{"formula": "Sr2Ni4SiGe", "sg": "#11", "xc": "PBEsol", "formation energy [eV/atom]": -0.49}
{"formula": "Ba5Se4Te", "sg": "#71", "xc": "HSE06", "formation energy [eV/atom]": -2.24}
{"formula": "Ca2Zn3", "sg": "#71", "xc": "BLYP", "formation energy [eV/atom]": -0.37}
{"formula": "Sc6GeS5", "sg": "#12", "xc": "PBEsol", "formation energy [eV/atom]": -1.85}